Simulation summary

| Formula | Case | Theory | Remark | Core-level Co 2p3/2 binding-energy shift (relative to the substrate's own line) [eV] |
|---|---|---|---|---|
| bare (0001)-oriented cobalt surface | surface Co atom (bonded to 9 Co, and to O of the adsorbate; 0.2 Å above the adsorbate-free surface's top heavy atom) beside intact adsorbed iPrOH, coverage 1.19 per nm² | RPBE ΔSCF on r2SCAN+rVV10 geometries | about the mean of a spin-split line | -0.15 |